DFT results

Formula; Symmetry; System; Functional; Remark; Result
SmBi2O4Br; P4/mmm, tetragonal; -; r2SCAN meta-GGA; -; "modulus of elasticity in shear 39 GPa; Young modulus 100 GPa"
Ba2SiS4; P21/m; -; HSE06 hybrid DFT; -; calculated energy band gap 4.13 eV
RhAsPo; P213, cubic; -; HSE06 hybrid DFT; -; calculated smallest direct gap 0.93 eV
Ca5Ge2As6 (010) surface; Pbam, orthorhombic; -; r2SCAN meta-GGA; -; surface formation energy 0.70 J/m²
BaMnTeO6; P312, trigonal; -; r2SCAN+U+rVV10; -; "modulus of elasticity in shear 47 GPa; Young modulus 124 GPa"
TiIr; Pm-3m; (110) surface; r2SCAN+rVV10; -; surface formation energy 1.82 J/m²
CuMg2InSe4; I-42m, tetragonal; -; HSE06 hybrid DFT; -; heat of formation -0.99 eV per atom
HfRh3B; Pm-3m; (221) surface; r2SCAN meta-GGA; -; WF 4.49 eV
Ti2Si2O7; C2/m, monoclinic; -; r2SCAN+rVV10; -; "modulus of elasticity in shear 75 GPa; Young modulus 198 GPa"
CuAu-ordered In0.5Ga0.5Sb; -; -; r2SCAN meta-GGA; -; "crystal density 5.56 g/cc; energy above the lowest-energy combination of other phases 18 meV atom⁻¹; cohesive energy (E_coh) 2.81 eV per atom; Fermi-level density of states 0.00 per eV per atom"
FeCo2B (110) surface; Pnma, orthorhombic; -; RPBE; on (110), S next to Co and Fe, H to Fe; "RPBE activation energy for H2S* dissociation 0.15 eV; RPBE transition-state energy for H2S dissociation -0.30 eV"
NiTi4V7O28; R3, rhombohedral; -; HSEsol; the magnetic order is undecided; total magnetic moment per atom 0.12 Bohr magnetons per atom